First-principles data

crystal	space group	system	functional	effective mass of electrons [m_0]
SnSiGe₂O₈	P1̄	-0.5% biaxial strain in the (001) plane	r²SCAN	0.29
cubic perovskite strontium hafnate	-	-	PBEsol	0.48